{"formula": "free-standing (01-12)-cut membrane of corundum-structured Al2O3 (R-3c) comprising 8 cationic layers", "case": "planes indexed in a 4.8 Å × 4.8 Å × 13.0 Å cell, peroxide-type O adatom coverage of 1 per 24 Å² cell on each face", "xc": "r2SCAN+rVV10", "remark": "not checked against measurements", "surface stress along the cell's 4.75 Å edge (positive if tensile) [N/m]": -0.71, "surface stress perpendicular to the cell's 4.75 Å edge (positive if tensile) [N/m]": 0.84, "magnitude of the shear surface stress along the cell's 4.75 Å edge [N/m]": 0.00}